Computed values

With PBEsol ΔSCF on r2SCAN+rVV10 geometries, we obtain for a surface Hf atom (bonded to 6 O and H, and to C of the adsorbate; 1.5 Å below the adsorbate-free surface's top heavy atom) beside intact adsorbed Hf(NEtMe)4 on pristine monoclinic HfO2(-111) (surface coverage 0.76 nm⁻²) (remark: its lab check passed, but had no case like this; less sure for a transition metal in a compound) a hafnium 4f7/2 core-electron binding energy shift (ΔCEBE) from the same level in the substrate of -0.06 eV.